Simulation summary

Calculations on a Cl atom (bonded to 3 Rh of the surface) of the adsorbed product of the step SiCl4 → SiCl3* + Cl* on adsorbate-free Rh (111) facet (coverage = 1.01/nm2) with r²SCAN ΔSCF on r²SCAN+rVV10 geometries (remark: its lab check passed, but had no case like this; the product may have lower forms) yield a binding energy of the Cl 2p3/2 photoemission line (zero at the Fermi level, calibrated using one measured line) of 198.56 eV.

Calculations on one H2O molecule in amorphous Hf2Si2O5N2 (at one cell's bottleneck, in a ring of 3 Hf, 2 Si, 1 N and 4 O atoms, centred 1.84 Å from the nearest atom of the undisturbed glass, closest contact H to O 1.45 Å) with PBE0-D3(BJ) on r²SCAN+rVV10 geometries (remark: not checked against measurements; a learned potential made the glass; for the intact gas, which may also react with the glass) yield an energy barrier for permeation from the gas phase to the highest saddle point on the most favourable path through the glass of 1.50 eV and a percolation barrier for diffusion through the glass, measured from the deepest site of 2.75 eV.

Calculations on gas-phase ligand exchange between ScCl3 and GeH4 to form ScHCl2 and GeH3Cl with collision-limit rate theory on PW6B95-D3(BJ)//ωB97X-D3(BJ) (remark: not checked against measurements; no saddle was found, and the real rate may be far lower) yield a log10 k∞ at 100 °C (upper limit, k∞ in cm³ molecule⁻¹ s⁻¹) of -29.9, a log10 k∞ at 200 °C (upper limit, k∞ in cm³ molecule⁻¹ s⁻¹) of -25.2, a log10 k∞ at 300 °C (upper limit, k∞ in cm³ molecule⁻¹ s⁻¹) of -22.1 and a log10 k∞ at 400 °C (upper limit, k∞ in cm³ molecule⁻¹ s⁻¹) of -19.9.

With r2SCAN meta-GGA, we obtain for the V(Ga)-Mg(Ga) associate in beta-gallium(III) oxide (at Ga sites with 4 O neighbors (average 1.84 Å) and 4 O neighbors (average 1.84 Å), spin moment 2 μB in the +2 charge state and 1 μB in the +1 charge state) (remark: the same atoms are lower as another defect; one charge would lose its carrier to a band; the host also self-traps holes; from an extrapolated curve; such barriers missed their lab check, and real ones can be far lower) a classical hole capture barrier at charge +1 from the configuration coordinate diagram of 0.30 eV and a Marcus activation energy for hole capture by the defect in charge state +1 of 0.30 eV.